r2SCAN run on germanium solute at the Σ3[11̄0](112) symmetrical tilt grain boundary in body-centered cubic tungsten, solute at the most compressed W site of the GB, 1 atom per 0.74 nm² (remark: this method missed its lab check) finished: impurity segregation energy with respect to the substitutional position in bulk W (negative = attractive) = -0.01 eV
r²SCAN+rVV10 run on shorted metal-ferroelectric-metal structure of Pca2_1 Hf₀.₅Zr₀.₅O₂(001) with N-terminated TiN(111) as top and bottom electrodes, 8 cation planes thick, ordered alloy, rock-salt TiN strained to fit the film, abrupt single-domain model, polarization counted from cubic fluorite, with 1 O added for each outermost cation at its top interface, polarized toward the top interface, at the interface that the polarization points away from (remark: not checked against measurements; an electrode reconstructed) finished: distance between the film's outermost cation plane and the first electrode plane = 3.60 Å, out-of-plane buckling of the electrode's atomic layer adjacent to the film = 0.24 Å, electrode Bader charge (half nearest the interface) = 2.38 e/nm², mean Bader charge q_Bader of the film's outermost O = -1.29 e, furthest extent of the film's oxygen beyond its last cation layer towards the electrode = 1.30 Å
HSE06 on r²SCAN geometries run on silicon in Fd3̄m, positive (interstitial-type) Frank partial with an Pt interstitial, Burgers vector 1/3⟨111⟩, line along ⟨110⟩, fault plane (111), core structure: 5/7 ring, with every atom fourfold, one defect per 15.4 Å of line (remark: the same calculation in r2SCAN missed its lab check) finished: dislocation binding energy for a Fermi level 0.19 eV above the valence band maximum, positive if attractive = 1.87 eV, dislocation binding energy for a Fermi level 0.8 eV above the valence band maximum, positive if attractive = 1.87 eV
B3LYP-D4/C-PCM run on second transition state in the aqueous cleavage of the Si-Si bond of Si(SiH3)2F-SiH3 (a cluster model of silicon) by water (helped by NH3), 3 further explicit waters, etchant at 1 mol/L, associative path; at this point: Si-Si breaks finished: length of the Si–Si bond to the leaving group = 3.323 Å, modulus of the imaginary frequency ωi = 110 cm^-1